Computed values

DFT (r2SCAN) predicts that SrZn$_2$Ge$_2$ (space group I4/mmm, no. 139) has a N_4d(E$_F$) of Sr in states/(eV·Sr atom) of 0.26, a N_3d(E$_F$) of Zn in states/(eV·Zn atom) of 0.013, a N_4s(E$_F$) of Ge in states/(eV·Ge atom) of 0.060 and a N_4p(E$_F$) of Ge in states/(eV·Ge atom) of 0.46.